Computed values

| compound | space group | system | theory | remark | result |
|---|---|---|---|---|---|
| IrPSe | P2₁3, cubic | - | LDA | - | frequency of the lowest Γ-point optical mode (negative values denote imaginary frequencies) 129.2 cm^-1; average electronic part of the relative permittivity 15.87; polarization-averaged long-wavelength refractive index 3.984; optical birefringence (extraordinary minus ordinary) 0.000 |
| Li₂TiF₆ | P3̄1m, trigonal | under +2.25% shear between [0001] and [11̄00] | PBEsol | - | frequency of the lowest Γ-point optical mode (negative values denote imaginary frequencies) 167.5 cm^-1; average electronic part of the relative permittivity 2.579; polarization-averaged long-wavelength refractive index 1.606 |
| CaSWO₆ | P3, trigonal | - | HSE06 | - | frequency of the lowest Γ-point optical mode (negative values denote imaginary frequencies) 117.6 cm^-1 |
| ordered SnS₁.₅Se₀.₅ | P1̄, triclinic | ε_biax = +1.6% in the (100) plane | CHGNet 0.3.0+D3(BJ) (machine-learned potential) | - | frequency of the lowest Γ-point optical mode (negative values denote imaginary frequencies) 47.96 cm^-1 |
| Pb₃TeSe₈ | R3̄m, rhombohedral | - | r²SCAN+rVV10 | - | frequency of the lowest Γ-point optical mode (negative values denote imaginary frequencies) 31.25 cm^-1 |
| WO₂ | Fm3̄m, cubic | 15 GPa | PBEsol | - | frequency of the lowest Γ-point optical mode (negative values denote imaginary frequencies) -105.8 cm^-1 |
| Cd₅ZnSSe₅ | R3, rhombohedral | ε_biax = +1% in the (0001) plane | Stillinger-Weber (force field) | - | frequency of the lowest Γ-point optical mode (negative values denote imaginary frequencies) 77.75 cm^-1 |
| MnGe₄SSe₄ | R3m, rhombohedral | - | PET-OMat-S (machine-learned potential) | not the ground state | frequency of the lowest Γ-point optical mode (negative values denote imaginary frequencies) 24.74 cm^-1 |
| MgAuZn₂ | I4/mmm, tetragonal | in the unit cell of MgPdZn₂ | PET-MAD-S 1.6 (machine-learned potential) | - | frequency of the lowest Γ-point optical mode (negative values denote imaginary frequencies) 109.9 cm^-1 |
| CdN₆ | C2, monoclinic | - | r2SCAN | - | frequency of the lowest Γ-point optical mode (negative values denote imaginary frequencies) 52.58 cm^-1; average electronic part of the relative permittivity 3.329; polarization-averaged long-wavelength refractive index 1.825 |
| ordered Sc₀.₅Al₀.₅N | R3̄m, rhombohedral | 5 GPa | GAM | - | frequency of the lowest Γ-point optical mode (negative values denote imaginary frequencies) 192.6 cm^-1 |
| MgTiO₃ | Cmc2₁, orthorhombic | - | rigid-ion Morse (force field) | - | frequency of the lowest Γ-point optical mode (negative values denote imaginary frequencies) 144.5 cm^-1 |
| Mg₅ZnO₆ | P4/mmm, tetragonal | 3 GPa | PBEsol | - | frequency of the lowest Γ-point optical mode (negative values denote imaginary frequencies) 121.0 cm^-1; isotropic average of the lattice thermal conductivity tensor at room temperature 24.21 W/(m·K); basal-plane (⊥ c) lattice thermal conductivity at room temperature 28.23 W/(m·K); lattice thermal conductivity κ_L along c at room temperature 16.18 W/(m·K); average κ_L at room temperature (isotopically pure) 25.63 W/(m·K) |
| MnFe2Ga | Fm-3m | - | r2SCAN | not the ground state; doubtful | frequency of the lowest Γ-point optical mode (negative values denote imaginary frequencies) 169.5 cm^-1 |
| Gd₃ScO | Pm3̄m, cubic | 3 GPa | HSE06 | not the ground state | frequency of the lowest Γ-point optical mode (negative values denote imaginary frequencies) 95.84 cm^-1 |
| monoclinic BaBiO₃ | C2/m, monoclinic | ε_biax = -1% in the (001) plane | PBEsol | - | frequency of the lowest Γ-point optical mode (negative values denote imaginary frequencies) 59.17 cm^-1 |
| Sc3AlN4 | Pm-3m | at 6 GPa | r2SCAN | - | frequency of the lowest Γ-point optical mode (negative values denote imaginary frequencies) -78.42 cm^-1 |
| GeCu₂O₄ | Fddd, orthorhombic | +2% biaxial strain parallel to (110), zero out-of-plane strain | HSE06 | - | frequency of the lowest Γ-point optical mode (negative values denote imaginary frequencies) 118.8 cm^-1 |
| MgCd₃Hg₂S₆ | P3m1, trigonal | ε_[112̄0] = +1.6%, uniaxial | HSE06 | - | frequency of the lowest Γ-point optical mode (negative values denote imaginary frequencies) 23.60 cm^-1 |
| SrLaZn2Si2 | P-3m1 | - | PBEsol | - | frequency of the lowest Γ-point optical mode (negative values denote imaginary frequencies) 94.55 cm^-1; phonon resistivity ρ_ph perpendicular to c at room temperature 44.18 μΩ·cm; phonon-limited resistivity along the c axis at room temperature 334.8 μΩ·cm; electron-phonon coupling constant λ 0.328; mean free path l_e of conduction electrons at room temperature 4.659 nm |
| LuScAu₂O₆ | P2/m, monoclinic | ε_biax = +1.5% in the (100) plane | PBEsol | - | frequency of the lowest Γ-point optical mode (negative values denote imaginary frequencies) 59.23 cm^-1 |
| Hf₂NiGa₃ | R3̄m, rhombohedral | - | PET-OMat-S (machine-learned potential) | - | frequency of the lowest Γ-point optical mode (negative values denote imaginary frequencies) 81.53 cm^-1 |
| In₄GaPAs₄ | Imm2, orthorhombic | -2.4% [010] uniaxial strain, lateral dimensions fixed | PET-OMat-S (machine-learned potential) | - | frequency of the lowest Γ-point optical mode (negative values denote imaginary frequencies) 43.10 cm^-1 |
| CrSeTe | P3m1 | - | r²SCAN+rVV10 | - | frequency of the lowest Γ-point optical mode (negative values denote imaginary frequencies) 112.8 cm^-1 |